At the RPBE//rev-vdW-DF2 level, the dissociation of adsorbed MoCl into adsorbed Mo and Cl on Si-terminated tetragonal MoSi<sub>2</sub>(112) (remark: this method puts whole depositions too far uphill) shows a reaction energy E<sub>rxn</sub>, non-interacting separate adsorbates of 0.61 eV.
According to HSE06+rVV10 on r²SCAN+rVV10 geometries, single Mg atom on freestanding 1T-SnS<sub>2</sub> monolayer with two S vacancies at nearest sites on opposite faces (remark: not checked against measurements; may not be converged; a trap on the path costs more to leave) has a ΔE‡ for passage through the sheet, relative to the landing site of 1.54 eV.
At the ωB97M-V//ωB97X-D3(BJ) level, the gas-phase dissociative ionization e⁻ + SbBr2(NH2) → SbBr2⁺ + NH2 + 2 e⁻ (remark: not checked against measurements) shows a 0 K thermochemical threshold energy of 10.92 eV.
At the CCSD(T)//PBE0-D3(BJ) level, the gas-phase reaction WCl6 + H2 → WHCl5 + HCl (remark: not checked against measurements) shows a Δ‡H (one step, 298 K, from separated reactants) of 124.2 kJ mol⁻¹.
At the r²SCAN+rVV10 level, a Si atom (in C8H20N2Si; bonded to 2 N, and to 2 Ru of the surface) of reacted SiH2(NEt2)2 (split into C8H20N2Si (on Ru) and 2 × H (on Ru)) on clean Ru(0001) (areal coverage of 0.63 per square nanometer) (remark: other products may be lower) shows a length of the shortest silicon–nitrogen bond of 1.73 angstrom, a longest Si–N bond length of 1.82 angstrom, a shortest adsorbate–surface Si–Ru distance of 2.36 angstrom, a length of the longest bond from silicon to surface ruthenium of 2.37 angstrom and a height above the topmost non-hydrogen atom of the adsorbate-free surface of 1.9 angstrom.
According to transition-state theory on r²SCAN+rVV10, the reaction Si-CH3 + H2 → Si-H + CH4 of one molecule with one Si-CH3 bond in hydrogenated amorphous SiC with 42 atomic percent hydrogen (simulated as Si<sub>40</sub>C<sub>44</sub>H<sub>60</sub>) (at one 1.88 Å bond picked for a low transition state and for a low product, with the attacked Si bonded to 2 C and 2 Si, and the leaving C to 3 H and 1 Si at angles of 108°, 109° and 114° to the bond) (remark: not checked against measurements; the glass is a bond-switching model; other bonds change too; no tunnelling or back reaction) has a log₁₀ A (pre-exponential factor A in s⁻¹, with zero-point correction, 25 °C) of 13.3, a log₁₀ k (k in s⁻¹, from the reactant complex, 400 °C) of -2.6, a log10 of the reaction rate per bond in s⁻¹ at 400 °C, in equilibrium with the gas at 1 bar of -12.8, a log₁₀ A (pre-exponential factor A in s⁻¹, with zero-point correction, 400 °C) of 12.8, a log₁₀ k (k in s⁻¹, from the reactant complex, 900 °C) of 3.7 and a log10 of the reaction rate per bond in s⁻¹ at 900 °C, in equilibrium with the gas at 1 bar of -4.4.
At the HSE06-D3(BJ) on r²SCAN+rVV10 geometries level, a bilayer of PtSSe (S-Pt-Se from the bottom) on H-MoTe2 midway between AbA BaC and AbA CbA stacking (stacking sequence read from the bottom up, capital letters denote anions, lattice-matched by strain) (remark: not checked against measurements) shows a potential step (top vacuum minus bottom vacuum) of 551.7 mV.
At the harmonic transition-state theory on rev-vdW-DF2 level, the reaction Ti(Cp)* → Ti(cyclo[CCHCHCHCH])* + H* on Si-terminated C54-TiSi2(111) (remark: this method missed its lab check on barriers; the barrier may be too low, as DFT didn't follow the whole path) shows a log10 of the forward rate coefficient in s⁻¹ at 200 °C of -5.7, a log10 of the forward rate coefficient in s⁻¹ at 300 °C of -2.6, a log10 of the forward rate coefficient in s⁻¹ at 400 °C of -0.4 and a log10 of the reverse rate constant in s⁻¹ at 300 °C, per site at unit coverages of 2.4.
According to r²SCAN+rVV10, the reaction Al(SCH3)3* → Al(SCH3)3(g) at the added Al atom (originally bonded to 5 F) on α-AlF3(01-12) with one added AlF3 unit (1.92 nm² cell) (remark: not checked against measurements) has a desorption energy of the etching product of 3.73 eV.
According to r²SCAN+rVV10, Pca21-phase ZrO<sub>2</sub> doped with 3.12% La and 3.12% Al (cation-site basis) and containing 1.56% compensating O vacancies (O-site basis) (stress-free, single Zr<sub>30</sub>LaAlO<sub>63</sub> special quasirandom structure, lowest-barrier path found without constraints for polarization reversal in 32 formula units) (remark: not checked against measurements) has a ΔE<sub>sw</sub> (switching barrier) of 22.5 meV per formula unit.
At the r2SCAN level, H in an interstitial position in hexagonal La<sub>2</sub>O<sub>3</sub> (P-3m1, no. 164) (charge +1, Cs symmetry, local vibrational mode: the 2nd highest of 3, a bend or wag of H across its bond to O) (remark: the structure may be metastable in r2SCAN) shows a harmonic frequency shift on replacing the defect's hydrogen with deuterium of -331.6 1/cm and a harmonic frequency ratio r = ω(H)/ω(D) for deuterium substitution of the defect's hydrogen of 1.406.
According to LAK + Landauer transport, O at an interstitial site of the asymmetric 104° (2 -3 5)/(-1 0 -1) grain boundary in NiSi with the MnP structure (MLFF-screened site, rank 80 out of 156 counting from the most stable, areal solute concentration 0.79 atoms/nm²) (remark: the same calculation in r2SCAN missed its lab check on pure metals' clean boundaries; may depend on the cell's size; may not be converged) has an additional specific resistance due to the solute of 0.19 fΩ m², a Sharvin-corrected specific resistance of 2.20 fΩ m², a mean electron reflectance with the (2 -3 5) grain as the incident side of 55.2 %, a mean electron reflectance with the (-1 0 -1) grain as the incident side of 58.3 % and an area-normalized Landauer conductance of 0.2575 ×10¹⁵ S/m².